DFT results

Within r2SCAN+rVV10, a reorganized form of the bare monoclinic ZrO₂ (001) facet after HF adsorption to a coverage of 11.2 nm⁻² (1.07 nm² cell) (remark: a rebuilt layer, which a real surface needn't reach) is found to have an avg. Bader partial charge, added F on 2 Zr of -0.78 e and a r(F-Zr), average bond length for added F atoms bonded to 2 Zr of 2.127 angstrom.